Calculated properties

* MoN (Pnma, no. 62), substitutional aluminum on the molybdenum site, chemical potentials bounded by the elemental phases or spontaneous vacancy formation, competing compounds not considered: optB86b-vdW on r²SCAN geometries (remark: not checked against measurements; the perfect host can distort, which makes this less sure) dissolution energy of Al from bulk Al (Mo-rich) -0.33 eV, dissolution energy of Al from bulk Al (N-rich) -1.41 eV
* interstitial Li atom in organosilicate glass (SiCOH) with CH3:Si = 1:1, +1 charge state, Fermi level at the middle of the gap, averaged over supercells using the most stable site in each: DD-PBE0 on r²SCAN geometries (remark: not checked against measurements; the glass is a bond-switching model) incorporation energy relative to an isolated Li atom -3.26 eV
* TiN (Fm-3m, no. 225), substitutional tungsten on the titanium site, chemical potentials bounded by the elemental phases or spontaneous vacancy formation, competing compounds not considered: RPBE on r²SCAN geometries (remark: not checked against measurements) dissolution energy of W from bulk W (Ti-rich) 2.42 eV, dissolution energy of W from bulk W (N-rich) 0.65 eV
* TiAl3 (I4/mmm), Fe on Ti's site: optB86b-vdW on r²SCAN geometries (remark: not checked against measurements) solution energy of Fe relative to bulk Fe and bulk Ti 1.25 eV
* interstitial Ir atom in amorphous hydrogenated silicon nitride, a-SiN:H, containing 20 at.% H, -1 charge state, Fermi level at the middle of the gap, averaged over supercells using the most stable site in each: r²SCAN+rVV10 on r²SCAN geometries (remark: not checked against measurements; the glass is a bond-switching model) solution energy referenced to bulk Ir 1.08 eV, incorporation energy relative to an isolated Ir atom -6.50 eV
* CuAl2 (I4/mcm), interstitial P, most stable site, P taken from P2 gas: PBEsol on rescaled r²SCAN geometries (remark: not checked against measurements) dissolution energy neglecting zero-point vibrations -0.07 eV, heat of solution with the ZPE correction calculated in r2SCAN -0.03 eV
* TaSi2 (P6222, no. 180), substitutional lithium on the tantalum site: optB86b-vdW on r²SCAN geometries (remark: not checked against measurements) solution energy of Li relative to bulk Li and bulk Ta 1.99 eV
* Ti2CN (I41/amd, no. 141), cobalt at an interstitial site, ordered phase of the alloy: RPBE on r²SCAN geometries (remark: not checked against measurements) solution energy of Co relative to bulk Co 5.22 eV
* excess Ca atom in non-crystalline AlN, +2 charge state, Fermi level at the middle of the gap, averaged over supercells using the most stable site in each: r2SCAN (remark: not checked against measurements; a learned potential made the glass) solution energy referenced to bulk Ca -0.15 eV, incorporation energy relative to an isolated Ca atom -2.26 eV
* Pd2Si (P-62m, no. 189), V_Pd–N complex, lowest-energy Pd site, N coordinated by 2 Si, vacancy formation energy included, N referenced to N2 gas and Pd to the pure element: RPBE on rescaled r²SCAN geometries (remark: not checked against measurements) dissolution energy neglecting zero-point vibrations 3.17 eV, heat of solution with the ZPE correction calculated in r2SCAN 3.18 eV
* excess Be atom in non-crystalline Si3N4, +2 charge state, Fermi level at the middle of the gap, averaged over supercells using the most stable site in each: PBEsol on r²SCAN geometries (remark: not checked against measurements; a learned potential made the glass; the guest binds to a flaw of the glass in some cells) solution energy referenced to bulk Be -0.41 eV, incorporation energy relative to an isolated Be atom -4.39 eV
* excess Ga atom in non-crystalline Si3N4, q = 0, average of the lowest-energy sites of the cells: HSE06 on r²SCAN geometries (remark: not checked against measurements; a learned potential made the glass; the guest binds to a flaw of the glass in some cells; charge or spin leaves the guest in some cells) incorporation energy relative to an isolated Ga atom -0.95 eV
* excess Sn atom in non-crystalline Ta4N5, initially placed in the largest voids and relaxed, averaged over sites: r2SCAN (remark: not checked against measurements; a learned potential made the glass; the glass settled further at some sites) solution energy referenced to bulk Sn 1.98 eV
* an extra Y atom in amorphous Al2O3, charge +3, Fermi level at mid-gap, mean over cells' lowest sites: DD-PBE0 on r²SCAN geometries (remark: not checked against measurements; a learned potential made the glass; the glass settled further in some cells) incorporation energy relative to an isolated Y atom -9.22 eV
* Os (P63/mmc, no. 194), oxygen at an interstitial site, lowest-energy site, O coordinated by 4 Os, relative to gas-phase O2: RPBE on rescaled r²SCAN geometries (remark: the same calculation in r2SCAN missed its lab check on heats of solution) dissolution energy neglecting zero-point vibrations 2.89 eV, heat of solution with the ZPE correction calculated in r2SCAN 2.98 eV
* excess Na atom in non-crystalline La2Si2O7, +1 charge state, Fermi level at the middle of the gap, averaged over supercells using the most stable site in each: HSE06 on r²SCAN geometries (remark: not checked against measurements; a learned potential made the glass) incorporation energy relative to an isolated Na atom -2.86 eV
* an extra Cu atom in amorphous SiO2 of low density, charge 0, mean over cells' lowest sites: DD-PBE0 on r²SCAN geometries (remark: not checked against measurements; the glass is a bond-switching model) incorporation energy relative to an isolated Cu atom 0.50 eV
* an extra Ag atom in amorphous Ti42Si8N50, relaxed from the largest voids, mean over sites: PBEsol on r²SCAN geometries (remark: not checked against measurements; a learned potential made the glass; the glass settled further at some sites) solution energy referenced to bulk Ag 0.80 eV
* an extra Li atom in porous organosilicate glass (SiCOH) with two methyl groups to three Si, charge +1, Fermi level at mid-gap, mean over cells' lowest sites: HSE06 on r²SCAN geometries (remark: not checked against measurements; the glass is a bond-switching model) incorporation energy relative to an isolated Li atom -3.20 eV
* a-SiOCN containing 11 at.% H (Si40O40N18C10H14 cell), one Cl2 molecule, most stable site in a single supercell, center 3.25 Å from the nearest unperturbed host atom, shortest guest–host distance d(Cl–H) = 2.90 Å: PBE0-D3(BJ) on r²SCAN+rVV10 geometries (remark: not checked against measurements; the glass is a bond-switching model; for the intact gas, which may also react with the glass) solution energy E_sol (gas-phase reference, negative = bound) -0.58 eV
* excess Tl atom in non-crystalline SiO2, +3 charge state, Fermi level at the middle of the gap, averaged over supercells using the most stable site in each: r²SCAN+rVV10 on r²SCAN geometries (remark: not checked against measurements; a learned potential made the glass) solution energy referenced to bulk Tl 8.70 eV, incorporation energy relative to an isolated Tl atom 6.35 eV
* hydrogen-free silicon oxycarbide glass with 9 atomic percent carbon (simulated as Si42C10O64), one Kr atom, at one cell's lowest site, centred 3.46 Å from the nearest atom of the undisturbed glass, closest contacts Kr to O 3.47 Å and Kr to O 3.49 Å: PBE0-D3(BJ) on r²SCAN+rVV10 geometries (remark: not checked against measurements; the glass is a bond-switching model) solution energy E_sol (gas-phase reference, negative = bound) -0.35 eV
* FSG (SiOF) with 7 at.% F (modeled as Si36F8O68), one HCl molecule, most stable site in a single supercell, center 3.23 Å from the nearest unperturbed host atom, shortest guest–host distance d(H–F) = 2.10 Å: rev-vdW-DF2 on r²SCAN+rVV10 geometries (remark: not checked against measurements; the glass is a bond-switching model) solution energy E_sol (gas-phase reference, negative = bound) -0.41 eV
* glassy SiO2 of low density, one Cl2 molecule, most stable site in a single supercell, center 3.52 Å from the nearest unperturbed host atom, shortest guest–host distance d(Cl–O) = 2.91 Å: rev-vdW-DF2 on r²SCAN+rVV10 geometries (remark: not checked against measurements; the glass is a bond-switching model) solution energy E_sol (gas-phase reference, negative = bound) -0.48 eV